DFT results

Ta3CN2 in Amm2, -1.5% biaxial strain in the (001) plane by DFT (PBE) => first-shell Ta bond distance (max.) 2.181 angstrom, out-of-plane strain normal to (001) 1.113 %
B-Ta2O5, +2.4% equibiaxial strain in (001) by DFT (r2SCAN) => first-shell Ta bond distance (max.) 2.190 angstrom, out-of-plane strain normal to (001) -1.804 %